Calculated properties

The O adatom on the (111) surface of Rh (Fm-3m, no. 225) (13.1 Å terraces separated by type-A steps on unreconstructed (557), with one step-bound O for every 8.0 Å of step, each attached to 2 edge Rh) was studied in r2SCAN+rVV10 on rescaled PBEsol geometries (remark: not checked against measurements; run without spin, though the metal is nearly magnetic), where its ΔE vs. lowest-energy terrace site equals -0.15 eV.
The H adatom on the (100) surface of Cu (Fm-3m, no. 225) (unreconstructed vicinal (9 -1 1) face with terraces 11.4 Å across, ledges along [011] decorated with one H per 7.6 Å, each binding to 2 Cu in the edge row and 1 Cu at the foot of the ledge) was studied in r2SCAN+rVV10 on rescaled PBEsol geometries (remark: not checked against measurements), where its ΔE vs. lowest-energy terrace site equals -0.06 eV.
Within RPBE on rescaled PBEsol geometries, the F adatom on the (0001) surface of Ru (P63/mmc, no. 194) (unreconstructed vicinal (01-19) surface, close-packed B steps (triangular microfacet) alternating with A steps, mean terrace width 10.5 Å, F adsorbed in an hcp hollow site at the terrace center, bound to 3 terrace Ru atoms, one F per 8.1 Å of step length) (remark: not checked against measurements) is found to have a ΔE vs. lowest-energy terrace site of 0.11 eV.
Within RPBE on rescaled PBEsol geometries, adsorbed atomic N on the (110) surface of Mo (Im-3m) (unreconstructed, with the step along [1-11], on the vicinal (5 4 -1) surface with terraces 11.5 Å wide, one N per 8.1 Å of step, with N at the step, bonded to 2 Mo of the step's edge and 1 Mo of the terrace) (remark: not checked against measurements) is found to have a ΔE vs. lowest-energy terrace site of 0.12 eV.
The H adatom on the (111) surface of Pt (Fm-3m, no. 225) (step-bound H* with 2 Pt of the edge row in its first shell, 1 H* per 8.3 Å of close-packed B step (triangular microfacet), unreconstructed vicinal (332), 12.8 Å terraces) was studied in r2SCAN+rVV10 on rescaled PBEsol geometries (remark: not checked against measurements), where its ΔE vs. lowest-energy terrace site equals 0.07 eV.
The S adatom on the (111) surface of Ni (Fm-3m, no. 225) (unreconstructed stepped (332) surface, 11.3 Å wide terraces, close-packed B steps with triangular microfacets, S adsorbed in hcp hollows at the terrace center every 7.3 Å parallel to the step, each bound to 3 terrace Ni) was studied in r2SCAN+rVV10 on rescaled PBEsol geometries (remark: not checked against measurements; a single point with large forces left, so relaxing it would change the energy), where its ΔE vs. lowest-energy terrace site equals 0.07 eV.